- clean Co(0001), surface Co atom (bonded to H and 9 Co; level with the adsorbate-free surface's top heavy atom; one of 2 alike) beside the adsorbed product of the step OMe* → H2C=O* + H* (earlier: OMe is adsorbed alone), coverage 1.19 × 10¹⁴ cm⁻²: RPBE ΔSCF on r²SCAN+rVV10 geometries (remark: the product may have lower forms; about the mean of a spin-split line) Co 2p3/2 chemical shift referenced to the substrate's own Co 2p3/2 line -0.17 eV